Calculations on K₃NbSe₄ in Pnma with r²SCAN+rVV10 yield a formation energy of -1.31 eV/atom.
Calculations on Ta₄W₁₄Si₃₆C in Pm (without spin polarization) with r2SCAN yield a formation energy of -0.24 eV/atom.
Calculations on Zn₂Sn₂AsP₃ in C2 with r²SCAN+rVV10 yield a formation energy of -0.26 eV/atom.
Calculations on Ti6CN in P-31c with PBEsol yield a formation energy of -0.75 eV/atom.
With HSE06, we obtain for SnGeO4 in Cmmm a theoretical least direct gap of 2.97 eV.
With r2SCAN, we obtain for SrNb₆O₁₆ in Amm2 a formation energy of -2.97 eV/atom.
With HSE06+D3, we obtain for Ho(OH)₂Br in P2₁/m a density of 6.38 g/cm³ and an energy above competing phases of -39 meV/atom.
Calculations on Ba₃Al₂Si₂ in Immm with r²SCAN+rVV10 yield a theoretical band gap of 0.00 eV.
Calculations on a neutral vacant nitrogen site in Ti₆N₅ in C2/m with r2SCAN yield a change of the net moment by a vacancy of 0.20 μB.
Calculations on La36CrMo5O72 in P-1 with r2SCAN yield a magnetic moment of 0.00 μB/atom.
With r²SCAN+rVV10, we obtain for Bi₈Se₃ in R3̄m a mean surface energy of the equilibrium shape of 0.39 J/m², a share of the equilibrium shape on its main form of face of 45 %, a flatness of the equilibrium shape of 1.84, an elongation of the equilibrium shape of 1 and a formation energy of a 5 nm particle of -0.077 eV per atom.
With r2SCAN, we obtain for CdBe2Se3 in Fdd2 a density of 4.96 g/cm³, an energy above competing phases of 51 meV/atom and a cohesive energy of 3.54 eV/atom.
With LDA, we obtain for lithium zirconium nitride in P3̄m1 (elements: metals) an energy of the cheapest swap of two unlike atoms of 2.99 eV.
Calculations on Li5Ni3Sn2O10 in P1 with r²SCAN+U yield a largest atomic moment of 1.67 μB, a magnetisation of 0.00 T and a lead of parallel spins over the best other order of -32 meV per magnetic atom.
With r2SCAN, we obtain for Nb2MnFe3 in P63/mmc a volume of 13.8 Å³/atom.
Calculations on scheelite-type calcium molybdenum oxide in I4₁/a with r²SCANh yield a magnetic moment of 0.00 μB/atom.
Calculations on Ag₃InGa₂Se₆ in I4̄ with HSE06 yield a theoretical least direct gap of 1.26 eV and a theoretical band gap with spin-orbit coupling of 1.20 eV.
Calculations on the (211) surface of cubic N2O4 in Im-3 with r²SCAN+rVV10 yield a surface energy of 0.16 J/m2.
With HSE06, we obtain for Dy3CuSnSe7 in P63 (remark: 4f levels left out) a theoretical least direct gap of 1.94 eV and a theoretical band gap with spin-orbit coupling of 1.87 eV.
Calculations on BeSi12O24 in P1 (no spin) with r2SCAN yield a volume of 17.8 Å³/atom.
Calculations on calcium replacing indium in ZnIn₂GeN₄ in I4̄2m with the study of a defect (r²SCAN, against HSE06's band edges, with one trapped carrier's self-interaction removed) yield a defect's formation energy in mid-gap, under the growth that favours it of 2.68 eV.
Calculations on HfTi₃ in P6/mmm with r²SCAN+rVV10 yield a volume of 18.5 Å³/atom.
Measurements on BaO (Fm-3m) find a smallest direct gap of 3.98 eV (NaCl type, single crystal, 2 K, direct gap at X point). Calculations on rock-salt baria in Fm3̄m with HSE06 yield a theoretical least direct gap of 3.27 eV.
Calculations on Ni in Fm-3m with r²SCAN+rVV10 yield a formation energy of 0.00 eV/atom.